Simulation summary

Within DFT (r2SCAN), B2 Cr5 Si1 (I4/mcm) is found to have a bulk resistivity times mean free path along the axis where the product is largest of 57.0 ×10⁻¹⁶ Ω m².
Li2PoO3 (Cmme) was studied in r2SCAN+rVV10, where its in-plane electron effective mass equals 1.1 m_0, its electron DOS effective mass equals 1.3 m_0, its N_c at 300 K equals 3.8e+19 cm⁻³, its energy difference between the first and second conduction bands equals 1.86 eV, its m_h* equals 2.0 m_0 and its hole effective mass parallel to the layers equals 1.6 m_0.
Ge2 Pd1 Sn3 Y3 (P-62m) was studied in DFT (r2SCAN), where its ΔE_f equals -0.70 eV atom⁻¹.
Within DFT (r2SCAN), Ir1 Ni2 Pt1 Rh4 (P4/mmm) is found to have a second-order elastic constant C11 of 374 GPa, a second-order elastic constant C12 of 208 GPa, a second-order elastic constant C13 of 189 GPa, a second-order elastic constant C33 of 359 GPa, a second-order elastic constant C44 of 160 GPa and a second-order elastic constant C66 of 167 GPa.
Within r2SCAN+rVV10, Ba3 S8 Ta2 (R-3m) is found to have an electron DOS effective mass of 2.7 m_0, a N_c at 300 K of 1.1e+20 cm⁻³, an energy difference between the first and second conduction bands of 0.27 eV, a m_h* of 0.88 m_0, a m_dh* of 1.8 m_0 and an effective density of states for holes at T = 300 K of 5.8e+19 cm⁻³.
Cr1 Ga1 Pt6 (P4/mmm) was studied in DFT (r2SCAN), where its ε_2^inter(3 eV) equals 17 and its ε_2^inter(5 eV) equals 6.8.
Within DFT (r2SCAN), K2 O4 Sr1 Zn2 (C2/m) is found to have an electron DOS effective mass of 0.44 m_0, a N_c at 300 K of 7.3e+18 cm⁻³, an energy difference between the first and second conduction bands of 2.78 eV, a m_h* of 6.3 m_0, a m_dh* of 12 m_0 and an effective density of states for holes at T = 300 K of 1.1e+21 cm⁻³.
RaEuAgS3 (C2/m) was studied in r2SCAN+rVV10, where its plasma energy equals 0.84 eV, its v_F,rms equals 0.96 ×10⁵ m/s, its ρλ equals 74.2 ×10⁻¹⁶ Ω m², its ω_p,min equals 0.63 eV, its ω_p,max equals 0.98 eV and its product of resistivity and electron mean free path along the most favourable axis equals 57.3 ×10⁻¹⁶ Ω m².
Al1 Cs1 Se2 (C2/c) was studied in r2SCAN+rVV10 shifted to the HSE06 gap, where its n_b(589 nm) equals 2.07, its n(589 nm) for E ⊥ bc equals 2.07 and its RI at 589 nm (along c) equals 2.15.
Pd5Zn3 (Pbam) was studied in DFT (r2SCAN), where its atomic volume equals 14.2 A^3/atom.
Sc4Co2RhZn (R-3m) was studied in DFT (r2SCAN), where its compression modulus equals 102 GPa.
KPu2S3 (P63/mmc) was studied in r2SCAN+rVV10, where its Pu-site μ_spin magnitude (incl. SOC) equals 4.72 μB and its net spin moment with SOC equals 10.67 μB per formula unit.
FeCoRuGa (F-43m) was studied in DFT (r2SCAN), where its second-order elastic constant C11 equals 274 GPa, its second-order elastic constant C12 equals 180 GPa and its second-order elastic constant C44 equals 134 GPa.
B4 Ta1 W3 (Pmm2) was studied in DFT (r2SCAN), where its 5d orbital population per Ta atom (occupied states) equals 4.0, its mean energy of the filled tantalum 5d states measured from the Fermi level equals -4.12 eV, its 5d orbital population per W atom (occupied states) equals 4.9, its mean energy of the filled tungsten 5d states measured from the Fermi level equals -4.28 eV, its 2p orbital population per B atom (occupied states) equals 2.5 and its mean energy of the filled boron 2p states measured from the Fermi level equals -6.01 eV.
Within DFT (r2SCAN), Ag2 La1 Zn1 (Cmcm) is found to have a distance between the nearest silver and zinc atoms of 2.62 Å and a distance between the nearest lanthanum and zinc atoms of 3.28 Å.
Within DFT (r2SCAN), Au2 La2 Pd1 (C2/m) is found to have a Fermi-level DOS including spin-orbit effects of 0.55 per eV per atom.